Mg₅Zn₃O₈ [Pm] / MS0 (remark: doubtful: it includes the strain energy of another functional's geometry) / energy of mixing from ZnO and MgO in the R3m structure: -10.61 meV/atom